Simulation summary

Formula & Case & Functional & d(N–H) of the most positively charged hydrogen [Å] & E$_{ZPE}$ [kJ/mol] & Nickel coordination number (CN) \\
\hline
[Ni(C$_2$H$_8$N$_2$)$_3$]²⁺(aq) & octahedral, triplet, ligand bound by 6 amine N; ligand, in any protonation state: ethylenediamine & B3LYP-D4/C-PCM with no outer waters & 1.022 & 907.0 & 6 \\